We ran PBE0-D3(BJ)/SMD//B3LYP-D4 on the aqueous cleavage of the Si-B bond of SiH2(OH)-BH3⁻ (a cluster model of boron-doped silicon) by F⁻ with NH4⁺ (3 further explicit waters, etchant at 1 mol/L, its parts already together, direct path with no adduct) (remark: this method missed its lab check; the change with temperature is unreliable) and found that its log10 k (Eyring, per bond, k in s⁻¹, 80 °C, 1 M preassociated etchant) is -5.9. When thermal ALD of Ru on Ru(10-11) from Ru(dmbd)(CO)3, then O3 (doses: 10 Pa for 2 s then 100 Pa for 10 s, with 5 s purges, dmbd: 2,3-dimethylbutadiene) is calculated with a mean-field microkinetic model on optB88-vdW//rev-vdW-DF2 (worse than guessing on published processes) (remark: this model missed its lab check; the precursor already loosens a ligand as it lands; the model has no sink for the precursor's carbon, so any that stays limits growth; saturation is unsure, as dense layers rebuild the surface; no growth of Ru, with solid RuO2 favoured; that may be false, as this functional puts deposition too far uphill), the net Ru deposition per ALD cycle at 100 °C is 0.00 atoms/nm² and the net Ru deposition per ALD cycle at 200 °C is 0.00 atoms/nm². When GaN with dual cation substitution by Ca (12.5%) and Sn (12.5%) in the layered-hexagonal (h-BN-type) phase, layers held planar (stress-free, one quasi-random Ga36Ca6Sn6N48 cell) is calculated with HSE06 on r²SCAN+rVV10 geometries (remark: not checked against measurements), the energy referenced to the wurtzite polymorph is 356.5 meV per formula unit. When one Zn adatom on the clean monoclinic HfO₂(1̄11) surface is calculated with HSE06//r²SCAN+rVV10 (remark: the same calculation in r2SCAN+rVV10 missed its lab check on barriers), the activation energy for adatom hopping along the easiest direction is 0.097 eV and the activation energy for surface diffusion by hopping, second-lowest-barrier direction is 0.107 eV. We ran ωB97M-V/SMD//B3LYP-D4 on H₂SO₄-mediated Ga–As bond scission in the GaAs model cluster Ga(OH)₂(H₂O)-AsH₂ in water (3 further explicit waters, etchant at 1 mol/L, its parts already together, a path on which the metal first binds the new group) (remark: this method missed its lab check; includes the metal's uptake of water; the metal may hold too few waters) and found that its product-complex free energy at 25 °C, referenced to the free reactants is -54.0 kJ mol⁻¹. We ran r²SCAN+rVV10 on the reaction S-S + HBr → S-Br + H-S of one molecule with one S-S bond in amorphous GeS2 (at one 2.06 Å bond picked as typical, with the attacked S bonded to 2 S, and the leaving S to 1 S and 1 Ge at an angle of 96° to the bond) (remark: this method missed its lab check on reaction energies; a learned potential made the glass) and found that its reaction free energy (25 °C, 1 bar of each gas) is 1.21 eV, its reaction free energy (400 °C, 1 bar of each gas) is 1.74 eV and its reaction free energy (900 °C, 1 bar of each gas) is 2.42 eV. When the reactant complex (RC) of the protolysis Sc(OH)₂Cl(g) + H₂O(g) → Sc(OH)₃(g) + HCl(g) (singlet) is calculated with ωB97X-D3(BJ), the H–Cl separation for the bond created by the reaction is 2.72 angstrom and the Mayer bond order for the hydrogen–chlorine bond established in the course of the reaction is 0.03. We ran HSE06-D3//r²SCAN+rVV10 on Pt(MeCp)Me3 adsorbed on 4H-SiC(0001), with one H on each top Si atom (coverage 1.02 per nm², intact) (remark: not checked against measurements) and found that its ΔE_ads (negative means binding) is -0.62 eV. We ran r²SCAN+rVV10 on one Kr atom in vitreous HfAl₂O₅ (at one cell's lowest site, centred 0.64 Å from the nearest atom of the undisturbed glass, closest contact Kr to Al 2.62 Å) (remark: not checked against measurements; a learned potential made the glass; bonds of the glass change) and found that its energy of solution from the gas phase (negative if energetically favourable) is 1.73 eV and its change in zero-point energy on dissolution is 0.03 eV. We ran r²SCAN ΔSCF on a nearest-neighbor Ge_Al–Sc_Al pair in wurtzite aluminum nitride (charge -1, atom: N with 3 Al at 1.89 to 1.90 Å and 1 Ge at 1.99 Å, 2.0 Å from the defect) (remark: such values missed their lab check) and found that its N 1s BE shift vs. pristine crystal is -0.30 eV, its initial-state term of ΔEB(N 1s) (defective minus perfect crystal) is 0.08 eV and its screening contribution to the N 1s binding-energy shift with respect to the pristine crystal is -0.38 eV. We ran r²SCAN ΔSCF on an O atom (of a hydroxyl; neighbours Ga at 1.85 Å (which has 4 O), Zn at 2.00 Å (4 O); H at 0.974 Å; 0.97 Å from the defect) at interstitial H (charge +1; as a hydroxyl; nearest metals Ga at 2.4 Å, Zn at 2.5 Å, Ga at 3.2 Å, Ga at 3.3 Å and In at 3.4 Å) in amorphous InGaZnO4 (cooled at 270 K/ps) (remark: a learned potential made the glass; without the cell's charged background, about 0.2 eV higher per unit of positive charge) and found that its O 1s XPS binding energy shift vs. the mean over O atoms in the defect-free film is 2.08 eV. When the 28 Zn atoms in amorphous indium gallium zinc oxide with an atomic ratio of In:Ga:Zn = 2:1:2 (defect-free, quenched sample 6) is calculated with r²SCAN with semicore states (remark: such values missed their lab check; a learned potential made the glass), the all-site mean magnitude of C_Q (eQV_zz/h) for ⁶⁷Zn is 19.7 MHz, the mean absolute ⁶⁷Zn C_Q of the 23 ZnO4 sites is 18.8 MHz and the mean absolute ⁶⁷Zn C_Q of the 5 ZnO5 sites is 23.9 MHz. We ran r²SCAN+rVV10 on the reaction HfCl3* + F* → Hf vacancy + HfFCl3(g) at a top Hf atom (originally bonded to 6 F) on HfF₄ (1̄11) surface (1.78 nm² cell) (remark: not checked against measurements; a state may be metastable) and found that its ΔE_des of the etch product is 2.55 eV. We ran PBEsol on HSE06 geometries on Si on B's site next to a vacancy of N in h-BN in P63/mmc (at the measured lattice, charge -1, spin 1/2, about C2 symmetry, nucleus: Si with 2 N at 1.85 to 1.86 Å and 2 B at 1.96 to 1.97 Å, part of the defect and with the most spin) (remark: the isotropic part lacks core polarization) and found that its ²⁹Si a_iso is -12.8 MHz and its anisotropic part b of the silicon-29 hyperfine interaction (where A∥ = a + 2b) is -41.2 MHz. We ran r²SCAN-D4//ωB97X-D3(BJ) on the gas-phase reaction TiCl₄(pyridine) + e⁻ → TiCl₃(pyridine)⁺ + Cl⁻ + e⁻ (py: pyridine) (remark: not checked against measurements) and found that its thermodynamic threshold energy at 0 K is 6.39 eV. We ran LC-ωPBE-D3(BJ)/SMD//B3LYP-D4 with no outer waters on the aqueous conversion of [Mn(C2O4)2(H2O)2]²⁻ (distorted octahedral, sextet, ligand bound by 4 carboxyl O) to [Mn(C2O4)2(H2O)3]²⁻ (octahedral, sextet, ligand bound by 3 carboxyl O) (balanced by liquid water; ligand, in any protonation state: oxalate) (remark: not checked against measurements) and found that its standard Gibbs free energy change at 25 °C is 30.1 kJ mol⁻¹. When the band of the wag of NH2 bonded to Hf and Si (one mode per cell) at the reacting site after the step N-Hf(NH2)(NMe2)2* + NH3 → N-Hf(NH2)2(NMe2)* + HNMe2 (earlier: Hf(NMe2)4 binds at N-H and loses NMe2 as HNMe2, then NH3 replaces the grafted group's NMe2 with NH2, releasing HNMe2) on β-Si3N4(0001) with 6.0 NH2 and 6.0 NH per nm² (1.5 nm² cell) is calculated with DFT (PBEsol) (remark: such values missed their lab check in r2SCAN+rVV10; another conformer than in r2SCAN+rVV10; the product may have lower forms), the harmonic wavenumber is 785 cm⁻¹. We ran r²SCAN+rVV10 on N₂O on an otherwise clean Pd(111) surface (coverage 0.95 per nm², intact) and found that its distortion energy of the surface on adsorption is 0.02 eV, its molecular deformation energy on adsorption is 0.00 eV, its interaction energy between the distorted adsorbate and distorted surface is -0.43 eV, its change in nonlocal dispersion energy on adsorption is -0.18 eV, its ΔZPE of adsorption is 0.01 eV and its highest harmonic ν̃ of the adsorbate is 2314 cm⁻¹. We ran HSE06 hybrid DFT on a Ge dangling bond (backed by two Ge and one Si) with B in place of the Ge near the interface of SiO2 on relaxed Si0.25Ge0.75(001) (0.5 Å into the Si0.25Ge0.75 from interface 2) (remark: one site in one model) and found that its net magnetic moment (spin only) in charge state -1 is 1 μ_B, its d_min of the B atom (bond to Si, q = -1) is 1.968 angstrom, its intrinsic atomic orbital (IAO) partial charge of B in charge state -1 is -0.70 e and its largest atomic Hirshfeld spin population, on B, charge state -1 is 0.52 μ_B. We ran r²SCAN+rVV10//rev-vdW-DF2 on the reaction CHCHCHCHCH* → CHCHCHCHC* + H* on Si-terminated Mo5Si3(110) (remark: the same calculation in rev-vdW-DF2 missed its lab check) and found that its forward barrier Ea,fwd, referenced to the adsorbed reactant is 0.98 eV. When a 5-atom Pd cluster on W(110), with half a layer of O in threefold hollows (2×1) (unreacted with the surface) is calculated with DFT (PBEsol) (remark: the same calculation in r2SCAN+rVV10 missed its lab check; a larger cell may hold a lower, longer shape; rests on an intact structure that is metastable against reacting with the surface; the flat form isn't level), the relative energy of the upright or heaped isomer with respect to the flat-lying isomer is 0.74 eV. When the surface reaction SiHI_ads → SiH_ads + I_ads on CoSi₂(110), Co/Si termination is calculated with RPBE//rev-vdW-DF2, the forward barrier Ea,fwd, referenced to the adsorbed reactant is 0.06 eV. When a nearest-neighbor Al_Si–V_O pair in zirconium orthosilicate (ZrSiO₄) in I4₁/amd, No. 141 (charge 0, spin 1/2, about Cs symmetry, nucleus: Zr with 7 O at 2.07 to 2.25 Å, 3.69 Å from the atom with the most spin) is calculated with HSE06 hybrid DFT (remark: the isotropic part lacks core polarization), the anisotropic component (A∥ − A_iso)/2 of the ⁹¹Zr hyperfine tensor is -9.74 MHz. We ran HSE06 ΔSCF on r²SCAN geometries on a Ga atom (neighbours O at 1.84, 1.84 and 1.86 Å; H at 1.58 Å; nearest metal Zn at 2.84 Å; 1.58 Å from the defect) at an O vacancy holding two H (charge 0; as two H on metals; the missing O was bonded to 1 Ga and 3 Zn; nearest metals Zn at 1.6 Å, Ga at 2.0 Å, Zn at 2.2 Å, Zn at 2.3 Å and Ga at 3.3 Å) in amorphous Ga-Zn-O with Ga:Zn = 1:5 (remark: not checked against measurements; a learned potential made the glass) and found that its Ga 2p XPS binding energy shift vs. the mean over Ga atoms in the defect-free film is 0.16 eV.